{"compound": "NbRhO4", "space_group": "Cmmm, #65", "method": "r2SCAN", "principal component of the electric field gradient at the rhodium site [×10²¹ V/m²]": 2.22, "quadrupole asymmetry parameter for rhodium": 0.53, "principal component of the electric field gradient at the niobium site [×10²¹ V/m²]": -9.33, "quadrupole asymmetry parameter for niobium": 0.67, "absolute value of eQV_zz/h at the niobium nucleus [MHz]": 72.2, "highest Nb NQR frequency [MHz]": 11.6}
{"compound": "DyKO2", "space_group": "R-3m, #166", "method": "r2SCAN", "formation energy per atom [eV atom⁻¹]": -3.0}
{"compound": "Ga6NbSc5", "space_group": "C2/m, #12", "method": "r2SCAN", "free-carrier plasma frequency [eV]": 2.72, "root-mean-square Fermi velocity [×10⁵ m/s]": 2.95, "electrical resistivity times electron MFP [×10⁻¹⁶ Ω m²]": 23.3, "smallest principal plasma frequency [eV]": 2.24, "max. plasma freq. [eV]": 2.96, "ρ × λ (best axis) [×10⁻¹⁶ Ω m²]": 19.8}
{"compound": "Al3Th", "space_group": "P63/mmc, #194", "method": "r2SCAN", "atomic volume [Å3/atom]": 21}